1. amorphous InGaZnO4 of low density (5.53 g/cm³), O atom (bonded to 2 In and 1 Ga; 2.67 Å from the defect) at an O vacancy holding one H (charge -1; as H on metal; the missing O was bonded to 1 In, 1 Ga and 2 Zn; nearest metals Ga at 1.9 Å, Zn at 2.0 Å, In at 2.2 Å, Zn at 2.7 Å and Ga at 3.5 Å): HSE06 on r²SCAN geometries (remark: such values missed their lab check; a learned potential made the glass; it may ionize in a larger cell; metals trap two of the electrons, and in HSE06 such forms are almost never as stable as charge +1) ¹⁷O quadrupole coupling C_Q (eQV_zz/h) 4.57 MHz